Calculated properties

Formula; Space group; Case; Functional; Remark; Result
IrRh₅V₂; Amm2; -; DFT (r2SCAN); -; "density of states within about 0.4 eV of the Fermi level 0.656 states/eV per atom; shear modulus (Hill average) 150.5 GPa; Young's modulus (Hill average) 384.9 GPa; Poisson's ratio (Hill average) 0.279; longitudinal speed of sound in a polycrystal 6.276 km/s; transverse speed of sound in a polycrystal 3.476 km/s"
Al₃As₂P; P6₃mc; (101̄0) surface plane, 10.3 Å thick; MACE-MPA-0 (machine-learned potential); -; surface energy 0.6 J/m²
MoCuAl2; P4/mmm; -; DFT (PBEsol); -; "elastic constant C13 127.6 GPa; elastic constant C33 235.4 GPa; elastic constant C44 115.2 GPa; largest spin moment on one atom 0.161 μB; Poisson's ratio (Hill average) 0.287"
HgS₂Zr; R3̄m; (112̄0) surface plane, 3.6 Å thick; hybrid DFT (HSE06); -; calculated band gap 1.7 eV
Al₃Cu₂; P3̄m1; -; MGGAC; -; density of states within about 0.4 eV of the Fermi level 0.222 states/eV per atom
NiAl8; I4/mmm; neutral Al vacancy (next to 10 Al and 2 Ni), 27-atom cell; v2-sregTM; doubtful; density of states within about 0.4 eV of the Fermi level 0.460 states/eV per atom
Cs₂F₄O₂Te; C2/m; -; DFT (PBEsol); -; calculated smallest direct gap 3.084 eV
Au₄NiPdSn₈; C2/m; -; DFT (r2SCAN); -; volume 23 Å³ per atom